Simulation summary

crystal & space group & method & result & observed \\
\hline
Ca$_{2}$Si & #189 & r2SCAN & computed energy gap 0.15 eV & Ca2Si (Pnma): band gap 0.9 eV (298 K, from conductivity slope or optical absorption edge, not stated which) \\
Cu2O(SeO4) & P41212 & r2SCAN+U+rVV10 & highest magnetic moment on any atom 0.69 Bohr magnetons; volume magnetization μ$_{0M}$ 0.00 T; energy advantage of parallel spin alignment over the best alternative arrangement -11 meV per magnetic atom & - \\